Calculated properties

formula & space group & theory & result \\
\hline
Mg2Sc2Te5 & Cm, #8 & r²SCAN+rVV10 & formation energy per atom -1.23 eV/atom \\
Sc2MoO5 & C2/c, #15 & r2SCAN meta-GGA & mass per unit volume 4.84 g cm⁻³; energy above the convex hull of competing phases 108 meV/atom; cohesive energy E_c 6.58 eV/atom \\